1. LiSb3O8 in P21/c: r2SCAN static dielectric constant 11.6
2. Sb3AuO6 in P2/m: MACE-MPA-0 (machine-learned potential) bulk modulus 82 GPa